{"formula": "wurtzite GaN", "case": "Li(Ga)–Mn(Ga) pair, charge +1, spin 1/2, about Cs symmetry, nucleus: Ga with 4 N at 1.92 to 1.96 Å, 6.12 Å from the atom with the most spin, mean of 2 alike", "xc": "r2SCAN on HSE06 geometries", "remark": "the ground state is unsure; may not be the lowest state of this charge; may be spin-contaminated", "nuclear quadrupole coupling constant (NQCC) of gallium-69 [MHz]": 14.5, "integrated spin magnetization in the atom's Voronoi volume [electrons]": 0.007}
{"formula": "monoclinic Ga₂O₃", "case": "S(O), charge +3, spin 1/2, on the O site with 3 Ga at a mean 1.91 Å, about C1 symmetry, nucleus: Ga with 5 O at 1.88 to 2.03 Å, 2.92 Å from the atom with the most spin", "xc": "DD-PBE0 on HSE06 geometries", "remark": "this charge is never the stable one", "nuclear quadrupole coupling constant (NQCC) of gallium-69 [MHz]": 21.9, "integrated spin magnetization in the atom's Voronoi volume [electrons]": 0.004}